DFT results

r²SCAN predicts that RbCr2PaO8 (space group C2/m) has an effective electron mass in the a direction of 1.3 m_e, an electron m* (∥ b) of 2.4 m_e and an electron mass parallel to the c-axis of 30 m_e. r²SCAN+rVV10 gives Rb3YSc2Se6 (space group C2/m) an electron m* (∥ b) of 0.58 m_e, an effective electron mass at 3° to the a direction of 0.60 m_e and an electron effective mass along a direction 3° from the reciprocal axis c* of 0.94 m_e. r²SCAN+rVV10 gives LiHgO (space group C2/m) an electron effective mass at 25° from [101] of 0.31 m_e, an electron effective mass at 18° from [10−1] of 0.70 m_e and an electron m* (∥ b) of 0.72 m_e. r²SCAN+rVV10 predicts that C7H7ClO4 (space group P-1) has an effective electron mass in the a direction of 3.8 m_e and an effective mass of electrons at an angle of 10° to the crystallographic b axis of 49 m_e.